Calculated properties

When YH2Cl in P6/mmm is calculated with PBE, the lattice constant a is 3.850 Å, the lattice constant c is 5.277 Å, the density is 3.097 g/cm³ and the mean distance to the nearest neighbour is 2.327 Å.